{"compound": "C11b MoSi2(110) roughened by a half-monolayer strip of its own atoms between two straight steps", "system": "steps spaced roughly 11.8 Å apart, supercell area A = 106 Å²", "method": "r2SCAN + Boltzmann transport", "remark": "this method missed its lab check on pure metals", "1 − p, with p the Fuchs specularity parameter (0 for specular reflection)": 0.240, "resistivity increase due to surface scattering times film thickness, per surface, for thick films, averaged over the direction of current flow [μΩ cm nm]": 21.99, "(ρ − ρ_bulk)·t per surface of a thick film (current along [1-1-1], ∥ steps) [μΩ cm nm]": 12.20, "added resistivity times thickness per surface of a thick film (current perpendicular to [1-1-1], across the steps) [μΩ cm nm]": 31.29}
{"compound": "clean (100) surface of TiN", "system": "reaction [C6H6N]* + Ru(C6H6)(chd) → [C6H6N]Ru(C6H6)* + chd (Ru(C6H6)(chd) = (benzene)(1,3-cyclohexadiene)ruthenium) at a full inhibitor layer of aniline (bound by aniline → C6H6N* + ½ H2; 4.5 per nm²), less one molecule per cell,, lateral cell area 1.78 nm², under 10 Pa of gas", "method": "transition-state theory on rev-vdW-DF2//r2SCAN+rVV10", "remark": "not checked against measurements; an unconfirmed saddle; its electronic state is in doubt; with estimated vibrations", "kB T² d ln k/dT for the reaction from the adsorbed state at 250 °C [eV]": 2.53, "lg(k/s⁻¹) for the reaction starting from the adsorbed state, 250 °C": -11.3, "log10 of the reactive sticking probability at 250 °C": -24.5}
{"compound": "wz-GaN with a cation-site Sc concentration of 16.7%", "system": "(0001) layer biaxially strained by -2%, one quasi-random Ga40Sc8N48 structure, one polar domain", "method": "DFT-PBEsol", "remark": "not checked against measurements", "C11 [GPa]": 324, "C12 [GPa]": 154, "C13 [GPa]": 119, "C33 [GPa]": 339, "C44 [GPa]": 72}
{"compound": "AlHMe2 adsorbed on hydroxylated monoclinic HfO2(-111), with 2.3 terminal OH and 2.3 bridging OH per nm²", "system": "non-dissociative adsorption, θ = 0.76 nm⁻²", "method": "r2SCAN+rVV10", "remark": "not checked against measurements; counts from the monomer, though the vapour can be largely dimers; a bond of the surface opens", "adsorption energy, defined as E(adsorbate/surface) − E(surface) − E(free adsorbate) [eV]": -2.74}
{"compound": "the reaction RuCp2* → Ru(cyclo[CCHCHCHCH])(Cp)* + H* on Ru/Si-terminated CsCl-type RuSi(110)", "method": "rev-vdW-DF2", "remark": "the barrier may be too low, as DFT didn't follow the whole path", "r(C···H) of the scissile bond in the transition structure [Å]": 1.57, "magnitude of the imaginary frequency at the transition state in the rigid-slab approximation [cm-1]": 532, "total net Bader charge of the adsorbed species in the TS geometry [e]": 0.21, "zero-point energy correction to the forward activation energy [eV]": -0.13}
{"compound": "amorphous-phase Al2O3", "system": "reaction Al-O + CH3OH → Al-OCH3 + H-O of one molecule with one Al-O bond, one representative scissile bond (1.91 Å), attacked Al centre bound to 5 O, leaving-group O bound to 4 Al at 91°, 92° and 156° to the scissile bond", "method": "transition-state theory on r2SCAN+rVV10", "remark": "not checked against measurements; a learned potential made the glass; other bonds change too; may be several orders of magnitude too high; the search is unsure in glasses with a metal; the attacked bond doesn't fully break; no tunnelling or back reaction", "common logarithm of the rate constant in s⁻¹ at T = 25 °C, given a molecule neighboring the bond": -10.9}
{"compound": "Mo-site Re paired with a neighbouring Te vacancy in free-standing ML 2H-MoTe2", "method": "dielectric-dependent range-separated hybrid r2SCAN", "remark": "such values missed their lab check", "donor level (+1/0) above Ev [eV]": 0.55, "donor level (+1/0) below Ec [eV]": 1.35, "vacuum-referenced (+1/0) charge transition level [eV]": -4.85, "acceptor level (0/-1) above Ev [eV]": 1.36, "acceptor level (0/-1) below Ec [eV]": 0.55, "vacuum-referenced (0/-1) charge transition level [eV]": -4.04}
{"compound": "acetic acid adsorbed on α-cristobalite SiO2(101) with 2.4 OSiMe3 and 2.4 OH per nm²", "system": "coverage 0.61 per nm², intact", "method": "CCSD(T)-corrected RPA+rSE//r2SCAN+rVV10", "remark": "not checked against measurements; distant slab atoms move, so it may depend on the cell's size; one of several forms of this termination; at best metastable, as a reacted form is lower in r2SCAN+rVV10", "adsorption energy, defined as E(adsorbate/surface) − E(surface) − E(free adsorbate) [eV]": -0.77}
{"compound": "pristine Ru(0001)", "system": "methoxo(methyl)bis(methylcyclopentadienyl)hafnium adsorbed on a full inhibitor layer of (dimethylamino)trimethylsilane (bound by SiMe3(NMe2) → SiC5H14N* + ½ H2; 1.9 per nm²), less one molecule per cell,, surface cell area 1.57 nm²", "method": "r2SCAN+rVV10", "shortest carbon–ruthenium distance, from the molecule to the surface [Å]": 2.22, "precursor Hf height above the top non-hydrogen atom of the undisturbed layer [Å]": -0.1, "net Bader charge of the adsorbed molecule [e]": -0.19}
{"compound": "amorphous InGaZnO_x (In/Ga/Zn molar ratio 4/2/3)", "system": "O atom (bonded to 2 In and 2 Zn; 2.46 Å from the defect) at an O vacancy holding one H (charge -1; as H on metal; the missing O was bonded to 2 In and 1 Zn; nearest metals In at 1.7 Å, In at 2.1 Å, Zn at 2.1 Å, In at 3.4 Å and In at 3.5 Å)", "method": "DFT-r2SCAN", "remark": "not checked against measurements; a learned potential made the glass; metals trap two of the electrons, and in HSE06 such forms are almost never as stable as charge +1; without the cell's charged background, about 0.2 eV higher per unit of positive charge; with the core hole its sign may differ", "initial-state ΔBE(O 1s) vs. the O mean in the defect-free film [eV]": 0.31, "ΔEB(O 1s, initial state) with respect to the same site in the defect-free cell [eV]": 0.24}
{"compound": "bond scission in a free AlH3(NH3) molecule to form AlH3 and NH3", "method": "r2SCAN-D4//ωB97X-D3(BJ)", "remark": "not checked against measurements", "bond dissociation energy (BDE) at 0 K [eV]": 1.19}
{"compound": "amorphous InGaZnO4 cooled from the melt at 270 K/ps", "system": "hydroxyl's O at interstitial H (charge +1)", "method": "r2SCAN with half a core hole", "remark": "such values missed their lab check; a learned potential made the glass; some sites include a lasting rearrangement of the glass", "O K-edge onset (σ = 0.25 Mb, 1 eV broadening, calibrated to expt. ZnO peak, avg. of 16 sites) [eV]": 533.62, "lower end of the range of oxygen K-edge onsets across 16 sites (defined at 0.25 Mb, 1 eV spectral broadening, energy axis calibrated with the measured ZnO peak) [eV]": 532.63, "16-site maximum of the O K-shell photoabsorption threshold Eth (0.25 Mb crossing, 1 eV smearing, calibrated to the experimental ZnO peak position) [eV]": 534.50, "standard deviation (1σ) of the O K-edge absorption onset over 16 sites [eV]": 0.49, "⟨E_onset⟩ of O K-edge XAS over the 3 sites bound to 2 In and 1 Zn (σ = 0.25 Mb, 1 eV smearing, energy scale set by the measured ZnO peak) [eV]": 533.30, "⟨E_onset⟩ of O K-edge XAS over the 3 sites bound to 1 In and 1 Ga (σ = 0.25 Mb, 1 eV smearing, energy scale set by the measured ZnO peak) [eV]": 533.72}
{"compound": "the gas-phase dissociative ionization e⁻ + PMe2(NHtBu) → PMe(NHtBu)⁺ + CH3 + 2 e⁻", "method": "r2SCAN-D4//ωB97X-D3(BJ)", "remark": "not checked against measurements", "thermochemical threshold at 0 K [eV]": 8.88}
{"compound": "gaseous tBu-dad", "system": "name: 1,4-di-tert-butyl-1,4-diazabutadiene", "method": "PBE0-D3(BJ)//ωB97X-D3(BJ)", "vertical ionisation energy (VIE) [eV]": 8.80}
{"compound": "HfZrO4", "space_group": "Pc", "system": "F on O's site next to interstitial H, polar orthorhombic phase, Hf and Zr in alternate (001) planes, charge 0, on the O site with 2 Zr at 2.04 to 2.16 Å and 1 Hf at 2.13 Å, atom: F with 2 Hf at 2.13 to 2.75 Å, 2 Zr at 2.15 to 2.52 Å and 6 O at 2.47 to 2.71 Å, part of the defect", "method": "r2SCAN ΔSCF", "remark": "such values missed their lab check, which had only other elements", "ΔEB(F 1s) relative to F_O (q = +1) [eV]": -0.60, "F 1s initial-state CLS vs. F_O (q = +1) [eV]": -0.48, "final-state contribution to the F 1s core-level shift relative to F on the O site in charge state +1 [eV]": -0.12}
{"compound": "rutile TiO2 with 2 Al for Ti and 1 O vacancy in 8 formula units", "system": "lowest arrangement found, (101) film strained 50% of the way to the lattice of IrO2, space group P1, the ideal rutile cell's axes, single domain at 0 K and fixed strain", "method": "DFT (LDA)", "remark": "the same calculation in r2SCAN+rVV10 missed its lab check; undoped rutile TiO2 comes out much too soft", "average static permittivity ⟨εs⟩": 43.8, "out-of-plane static dielectric constant": 59.4, "total (electronic + ionic) dielectric constant along a": 32.1, "b-axis static dielectric constant": 31.1, "static permittivity parallel to the c axis": 68.2}